Simulation summary

| compound | theory | remark | result |
|---|---|---|---|
| Cu₃TaSe₄(100) (P4̄3m)/BeSe(100) (F4̄3m) interface | r²SCAN+rVV10 | - | work of separation 0.50 J/m²; shortest distance across 2.27 Å; interface dipole -1.36 eV |
| InAs(110) (F4̄3m)/InP(110) (F4̄3m) interface | r²SCAN+rVV10 | - | work of separation 1.54 J/m²; shortest distance across 2.54 Å; interface dipole -0.12 eV |
| Mo₂GaC(0001) (P6₃/mmc)/AlGaAs₂(112) (P4̄m2) [zincblende (110)] interface | r²SCAN+rVV10 | this method failed a lab check: work of separation | work of separation 2.99 J/m² |
| P63/mmc Ti(10-11) on I-42d CdSiAs2(110) | r²SCAN+rVV10 | this method failed a lab check: work of separation | work of separation 3.16 J/m² |